DFT results

[HSE] monoclinic ZrO₂, La-Ti pair (LaZr–TiZr), charge -2, spin 1/2, about C1 symmetry, nucleus: O with 1 Ti at 2.02 Å and 2 Zr at 2.02 to 2.14 Å, 2.02 Å from the atom with the most spin: ¹⁷O principal hyperfine coupling constant (smallest in magnitude) = -0.98 MHz, ¹⁷O HFC principal value Aii (second largest in magnitude) = 3.76 MHz, largest-magnitude principal value of the ¹⁷O hyperfine tensor = 4.46 MHz, core-polarisation term of the isotropic ¹⁷O HFCC = -0.29 MHz